formula	space group	case	functional	remark	defect formation enthalpy ΔHf [eV]
In2Ga3AsSb4	Cm	neutral Ga-on-In antisite (next to 3 As and 1 Sb), 30-atom cell, from the pure elements	r²SCAN	-	0.13
Ta2RuFe3	P63/mmc	neutral Fe vacancy, 36-atom cell, from the pure elements	r²SCAN	-	1.94
Al2CuMnPt2Ti2	#115	neutral V_Pt (site 2 of 2), supercell size: 32 atoms, reference: pure elements	PET-MAD-S 1.6 (machine-learned potential)	-	2.75
CNTi6	#163	neutral N_i, supercell size: 48 atoms, reference: pure elements	PET-OMat-S (machine-learned potential)	-	-3.84
Cu2Te	Cmcm	neutral Cu vacancy (10-fold site), 36-atom cell, Te-rich	HSE06+D3(BJ)	doubtful: it includes the strain energy of another functional's geometry	0.73
Ca2MgZn4Al3	P-4m2	neutral Zn-on-Al antisite (5-fold site), 30-atom cell, from the pure elements	PET-OMAD-S (machine-learned potential)	-	0.03
ordered In0.75Al0.25P0.875Sb0.125	#160	neutral Sb_In (site 4 of 6), supercell size: 48 atoms, reference: pure elements	r2SCAN+D3(BJ)-ATM	-	1.47
C3Hf6N4Zr	#12	neutral V_C (site 2 of 2), supercell size: 42 atoms, reference: pure elements	r2SCAN+SOC	doubtful: it includes the strain energy of another functional's geometry	1.83
ordered In0.25Ga0.375Al0.375N	#8	neutral Al_Ga (site 2 of 3), supercell size: 32 atoms, reference: pure elements	GGA-PBEsol	-	-1.72
AsBr2Ca3Cl	#123	neutral Cl_As, supercell size: 28 atoms, reference: pure elements	r²SCAN	-	1.35
CaO6PbSn2	#38	neutral O_i, supercell size: 30 atoms, reference: pure elements	SevenNet-l3i5+D3(BJ) (machine-learned potential)	-	0.53
ordered CoNi3Si0.5Ge1.5	#6	neutral V_Co (next to 5 Ge and 8 Ni), supercell size: 24 atoms, reference: pure elements	GGA-PBEsol	-	0.46